HSE12s gives orthorhombic NbIrSi [No. 62] a theoretical bandgap of 0.00 eV.
PBEsol predicts that WAl [I41/amd] has a heat of formation of 0.39 eV/atom.
PBEsol gives cubic La₆GdSe₈ [No. 225] (ε_biax = -2.4% in the (001) plane) a density of electronic states g(E) within roughly 0.4 eV on either side of the Fermi level of 0.782 states/eV per atom, a DOS spin polarization near EF of -38.64 %, a largest local magnetic moment (spin contribution) of 6.884 Bohr magnetons, a strain energy of 19.50 meV/atom and an average of the two in-plane principal stresses (tension taken as positive) of -4.859 GPa.
HSE06 predicts that trigonal Ca₆SbP₅ [No. 157] has a heat of formation of -1.11 eV/atom.
HSE06 predicts that Y3Fe3Sn [Cmcm] has a theoretical bandgap of 0.00 eV.
PBEsol predicts that trigonal AgNi₂InSb [No. 156] has a cell volume per atom of 16.7 Å3/atom.
r2SCAN predicts that orthorhombic LaYPt₄Ni₆ [No. 71] (AFM stacking of FM (010) layers) (remark: doubtful) has a total energy relative to the FM-initialised calculation of 19.38 meV per Ni atom.
HSE06+D3 gives CuNCO [P21/m] a theoretical bandgap of 4.52 eV.
vdW-DF2 gives Zr4Ni5Au3Sn4 [P-43m] a cell volume per atom of 19.1 Å3/atom.
revTPSS gives Se [R-3m] (at 1.5 GPa) (remark: doubtful: the result may have an error that comes from the set-up or the analysis) a reflectivity at 589 nm of 43.70 %, a refractive index at 589 nm of 3.006 and a 589 nm extinction coefficient of 2.304. Experiment gives Se (amorphous) at ambient pressure a refractive index of 2.45 (at about 1-5 um).
PBEsol+U+SOC predicts that Pb5ZnSTe5 [P3m1] has a theoretical smallest valence-to-conduction band gap at the same k-point of 0.623 eV.
r2SCAN predicts that cubic NbPt₃ [No. 221] ([001] axis strained uniaxially by +1.5%) has a ρ of 17.88 g cm⁻³, an average nearest-neighbor distance of 2.794 angstrom, a shortest Nb–neighbor distance in the first coordination shell of 2.794 angstrom, a longest Nb–X distance (X = first-shell neighbor) of 2.823 angstrom and a ⟨ε⊥⟩ of -0.549 %.